Simulation summary

Crystal, Case, Functional, Remark, Result
loss of H⁺ from [Cd(OH)3(H2O)]⁻ to give [Cd(OH)4]²⁻ in aqueous solution, -, r2SCAN-D4/SMD//B3LYP-D4 with no outer waters and a literature proton hydration energy, the same calculation in ωB97M-V/SMD missed its lab check; the method's mean absolute error on like measurements is 4.0 log units; a structure keeps a stray imaginary mode, pKa at 25 °C 17.8
reaction [Fe(NH3)3(H2O)3]²⁺ ⇌ [Fe(NH3)3(OH)(H2O)]⁺ + H2O + H⁺ in aqueous solution, -, PBE0-D3(BJ)/SMD//B3LYP-D4 with no outer waters and a literature proton hydration energy, the same calculation in ωB97M-V/SMD missed its lab check; the method's mean absolute error on like measurements is 4.1 log units, pKa at 25 °C 10.2
aqueous-phase conversion of [Cu(C6H5O2)(H2O)3]⁺ to [Cu(C6H4O2)(H2O)2] with release of H2O and H⁺, "ligand, in any protonation state: catecholate", LC-ωPBE-D3(BJ)/SMD//B3LYP-D4 with no outer waters and a literature proton hydration energy, "the same calculation in ωB97M-V/SMD missed its lab check; the method's mean absolute error on like measurements is 4.1 log units; a ligand is largely a radical, so the oxidation state is only formal", pKa at 25 °C 4.7
dissociation step [La(OH)2(H2O)5]⁺ = [La(OH)3(H2O)4] + H⁺ (aqueous), -, ωB97M-V/C-PCM//B3LYP-D4 with no outer waters and a literature proton hydration energy, the same calculation in ωB97M-V/SMD missed its lab check, pKa at 25 °C 13.7
the aqueous equilibrium [Si(C2H3O2)(OH)3] + H2O ⇌ [Si(C2H3O2)(OH)4]⁻ + H⁺, "ligand, in any protonation state: acetate", PBE0-D3(BJ)/SMD//B3LYP-D4 with 12 explicit outer waters, the same calculation in ωB97M-V/SMD missed its lab check; the method's mean absolute error on like measurements is 2.2 log units, pKa at 25 °C 8.4
ionization of [Ru(C6H5N3)(H2O)5]²⁺ in water to H⁺ and the conjugate base [Ru(C6H4N3)(H2O)5]⁺, "ligand, in any protonation state: benzotriazole", r2SCAN-D4/SMD//B3LYP-D4 with no outer waters and a literature proton hydration energy, the same calculation in ωB97M-V/SMD missed its lab check; the method's mean absolute error on like measurements is 4.0 log units, pKa at 25 °C 3.1
aqueous equilibrium [FeCl3(H2O)3]⁻ ⇌ [FeCl3(OH)]²⁻ + 2 H2O + H⁺, -, ωB97M-V/SMD//B3LYP-D4 with 12 explicit outer waters, this method missed its lab check; the method's mean absolute error on like measurements is 1.6 log units, pKa at 25 °C 12.8; standard Gibbs energy of reaction at 25 °C 73.0 kJ/mol
the aqueous equilibrium [In(C2H7O7P2)(H2O)4]²⁺ ⇌ [In(C2H6O7P2)(H2O)4]⁺ + H⁺, "ligand, in any protonation state: 1-hydroxyethane-1,1-diphosphonate", r2SCAN-D4/SMD//B3LYP-D4 with no outer waters and a literature proton hydration energy, the same calculation in ωB97M-V/SMD missed its lab check; the method's mean absolute error on like measurements is 4.0 log units, pKa at 25 °C -5.0
the aqueous equilibrium [NiF2(H2O)4] ⇌ [NiF2(OH)(H2O)3]⁻ + H⁺, -, r2SCAN-D4/SMD//B3LYP-D4 with 12 explicit outer waters, the same calculation in ωB97M-V/SMD missed its lab check; the method's mean absolute error on like measurements is 2.6 log units, pKa at 25 °C 8.5
acid-base equilibrium [GeF2(OH)3]⁻ + H2O ⇌ H⁺ + [GeF2(OH)4]²⁻ in water, -, LC-ωPBE-D3(BJ)/SMD//B3LYP-D4 with no outer waters and a literature proton hydration energy, the same calculation in ωB97M-V/SMD missed its lab check; the method's mean absolute error on like measurements is 4.1 log units, pKa at 25 °C 20.4
ionization of [Mg(H2O)6]²⁺ in water to H⁺ and the conjugate base [Mg(OH)(H2O)5]⁺, -, ωB97M-V/SMD//B3LYP-D4 with 12 explicit outer waters, this method missed its lab check; the method's mean absolute error on like measurements is 1.6 log units, pKa at 25 °C 8.8; standard Gibbs energy of reaction at 25 °C 50.4 kJ/mol
the aqueous equilibrium [Ge(OH)4] + H2O ⇌ [Ge(OH)5]⁻ + H⁺, -, ωB97M-V/SMD//B3LYP-D4 with no outer waters and a literature proton hydration energy, this method missed its lab check; the method's mean absolute error on like measurements is 4.1 log units, pKa at 25 °C 10.1; standard Gibbs energy of reaction at 25 °C 57.8 kJ/mol
the aqueous equilibrium [TeOF5]⁻ + H2O ⇌ [TeOF5(OH)]²⁻ + H⁺, -, ωB97M-V/SMD//B3LYP-D4 with 12 explicit outer waters plus a DLPNO-CCSD(T) correction found without them, the same calculation in ωB97M-V/SMD missed its lab check; the method's mean absolute error on like measurements is 1.9 log units, pKa at 25 °C 11.3
the aqueous equilibrium [Cu(OH)3(H2O)] ⇌ [Cu(OH)4]⁻ + H⁺, -, PBE0-D3(BJ)/SMD//B3LYP-D4 with no outer waters and a literature proton hydration energy, the same calculation in ωB97M-V/SMD missed its lab check; the method's mean absolute error on like measurements is 4.1 log units, pKa at 25 °C 4.5
[Co(H2O)6]³⁺(aq) ⇌ [Co(OH)(H2O)5]²⁺(aq) + H⁺(aq), -, ωB97M-V/SMD//B3LYP-D4 with 12 explicit outer waters plus a DLPNO-CCSD(T) correction found without them, the same calculation in ωB97M-V/SMD missed its lab check; the method's mean absolute error on like measurements is 1.9 log units, pKa at 25 °C -2.1
ionization of [Co(C3H4N2)(H2O)5]²⁺ in water to H⁺ and the conjugate base [Co(C3H4N2)(OH)(H2O)4]⁺, "ligand, in any protonation state: pyrazole", LC-ωPBE-D3(BJ)/SMD//B3LYP-D4 with no outer waters and a literature proton hydration energy, the same calculation in ωB97M-V/SMD missed its lab check; the method's mean absolute error on like measurements is 4.1 log units, pKa at 25 °C 11.1
acid-base equilibrium [Ge(C6H4O2)(OH)3]⁻ + H2O ⇌ H⁺ + [Ge(C6H4O2)(OH)4]²⁻ in water, "ligand, in any protonation state: catecholate", r2SCAN-D4/SMD//B3LYP-D4 with no outer waters and a literature proton hydration energy, the same calculation in ωB97M-V/SMD missed its lab check; the method's mean absolute error on like measurements is 4.0 log units, pKa at 25 °C 15.1
aqueous H⁺ dissociation ([Ti(OH)4(H2O)2] = [TiO(OH)3]⁻ + 2 H2O + H⁺), -, PBE0-D3(BJ)/SMD//B3LYP-D4 with 12 explicit outer waters, the same calculation in ωB97M-V/SMD missed its lab check; the method's mean absolute error on like measurements is 2.2 log units, pKa at 25 °C 1.0
dissociation step [Cu(HSO4)(H2O)5]⁺ = [Cu(SO4)(H2O)5] + H⁺ (aqueous), "ligand, in any protonation state: sulfate", r2SCAN-D4/SMD//B3LYP-D4 with no outer waters and a literature proton hydration energy, the same calculation in ωB97M-V/SMD missed its lab check; the method's mean absolute error on like measurements is 4.0 log units, pKa at 25 °C -2.5
the aqueous equilibrium C2H6O7P2²⁻ ⇌ C2H5O7P2³⁻ + H⁺, "ligand, in any protonation state: 1-hydroxyethane-1,1-diphosphonate", r2SCAN-D4/SMD//B3LYP-D4 with no outer waters and a literature proton hydration energy, the same calculation in ωB97M-V/SMD missed its lab check; the method's mean absolute error on like measurements is 3.4 log units, pKa at 25 °C 9.9
aqueous acid–base equilibrium [GeF2(OH)2(H2O)2] ⇌ [GeF2(OH)3]⁻ + H⁺ + H2O, -, ωB97M-V/SMD//B3LYP-D4 with no outer waters and a literature proton hydration energy, this method missed its lab check; the method's mean absolute error on like measurements is 4.1 log units, pKa at 25 °C -6.1; standard Gibbs energy of reaction at 25 °C -35.1 kJ/mol
[Ti(OH)(H2O)5]³⁺(aq) ⇌ [TiO(H2O)5]²⁺(aq) + H⁺(aq), -, DLPNO-CCSD(T)/CBS//B3LYP-D4 plus ωB97M-V/SMD solvation with no outer waters and a literature proton hydration energy, the same calculation in ωB97M-V/SMD missed its lab check; the method's mean absolute error on like measurements is 4.4 log units, pKa at 25 °C -23.8
the aqueous equilibrium [Ru(NH3)4(H2O)2]³⁺ ⇌ [Ru(NH3)4(OH)(H2O)]²⁺ + H⁺, -, LC-ωPBE-D3(BJ)/SMD//B3LYP-D4 with no outer waters and a literature proton hydration energy, the same calculation in ωB97M-V/SMD missed its lab check; the method's mean absolute error on like measurements is 4.1 log units, pKa at 25 °C 1.8
aqueous equilibrium [VO3(OH)]²⁻ ⇌ [VO4]³⁻ + H⁺, -, r2SCAN-D4/SMD//B3LYP-D4 with no outer waters and a literature proton hydration energy, the same calculation in ωB97M-V/SMD missed its lab check; the method's mean absolute error on like measurements is 4.0 log units, pKa at 25 °C 24.8
[Ga(C2H8N2)(H2O)4]³⁺(aq) ⇌ [Ga(C2H8N2)(OH)(H2O)3]²⁺(aq) + H⁺(aq), "ligand, in any protonation state: ethylenediamine", PBE0-D3(BJ)/SMD//B3LYP-D4 with no outer waters and a literature proton hydration energy, the same calculation in ωB97M-V/SMD missed its lab check; the method's mean absolute error on like measurements is 4.1 log units, pKa at 25 °C -0.7
acid dissociation equilibrium C2H7NO ⇌ H⁺ + C2H6NO⁻ in aqueous solution, "ligand, in any protonation state: ethanolamine", ωB97M-V/C-PCM//B3LYP-D4 with no outer waters and a literature proton hydration energy, the same calculation in ωB97M-V/SMD missed its lab check, pKa at 25 °C 28.1
reaction [Ru(C2H7O7P2)(H2O)5]²⁺ ⇌ [Ru(C2H6O7P2)(H2O)4]⁺ + H2O + H⁺ in aqueous solution, "ligand, in any protonation state: 1-hydroxyethane-1,1-diphosphonate", ωB97M-V/C-PCM//B3LYP-D4 with no outer waters and a literature proton hydration energy, the same calculation in ωB97M-V/SMD missed its lab check, pKa at 25 °C -12.3
the aqueous equilibrium [Co(NH3)3(H2O)3]³⁺ ⇌ [Co(NH3)3(OH)(H2O)2]²⁺ + H⁺, -, ωB97M-V/SMD//B3LYP-D4 with no outer waters and a literature proton hydration energy, this method missed its lab check; the method's mean absolute error on like measurements is 4.1 log units; a species may have a lower form, pKa at 25 °C -1.4; standard Gibbs energy of reaction at 25 °C -8.1 kJ/mol
acid dissociation equilibrium H3NSO3 ⇌ H⁺ + H2NSO3⁻ in aqueous solution, "ligand, in any protonation state: sulfamate", ωB97M-V/C-PCM//B3LYP-D4 with no outer waters and a literature proton hydration energy, the same calculation in ωB97M-V/SMD missed its lab check, pKa at 25 °C -0.7
the aqueous equilibrium [V(H2O)6]²⁺ ⇌ [V(OH)(H2O)5]⁺ + H⁺, -, PBE0-D3(BJ)/SMD//B3LYP-D4 with no outer waters and a literature proton hydration energy, the same calculation in ωB97M-V/SMD missed its lab check; the method's mean absolute error on like measurements is 4.1 log units, pKa at 25 °C 12.8
ionization of [Ru(H2PO4)(H2O)5]²⁺ in water to H⁺ and the conjugate base [Ru(HPO4)(H2O)5]⁺, "ligand, in any protonation state: phosphate", ωB97M-V/SMD//B3LYP-D4 with no outer waters and a literature proton hydration energy, this method missed its lab check; the method's mean absolute error on like measurements is 4.1 log units, pKa at 25 °C -3.8; standard Gibbs energy of reaction at 25 °C -21.6 kJ/mol
ionization of [Fe(C5H7O2)(H2O)4]²⁺ in water to H⁺ and the conjugate base [Fe(C5H7O2)(OH)(H2O)3]⁺, "ligand, in any protonation state: acetylacetonate", r2SCAN-D4/SMD//B3LYP-D4 with no outer waters and a literature proton hydration energy, the same calculation in ωB97M-V/SMD missed its lab check; the method's mean absolute error on like measurements is 4.0 log units, pKa at 25 °C -0.8